rev-vdW-DF2 gives the band of the Si-O stretch of OH bonded to Hf and Si (one mode per cell) at the reacting site after the step Hf-O-H* + AlMe3 → Hf-O-AlMe2* + CH4 (earlier: HfCl4 binds at O-H and loses Cl as HCl, then H2O replaces the grafted group's Cl with OH, releasing HCl (three times)) on α-cristobalite SiO₂(101) slab bearing 4.9 single silanols (≡Si-OH) per square nanometer of surface (1.6 nm² per periodic cell) (remark: not checked against measurements; the product may have lower forms) an infrared intensity (per cell, field normal to the surface) of 14 km/mol.
DFT-PBEsol gives the band of the antisymmetric Si-H stretch of SiH3 bonded to C (mixed with the antisymmetric Si-H stretch of SiH3 bonded to Si; one mode per cell) at the reacting site after the step Si2H6(g) → SiH3* + SiH3* (at the two atoms of one dimer (bare Si and bare C)) on (001) face of silicon (2×1 structure, rest of the surface covered with H) (2.4 nm² per periodic cell) (remark: not checked against measurements; the product may have lower forms) an infrared intensity (per cell, field normal to the surface) of 0.0 km/mol.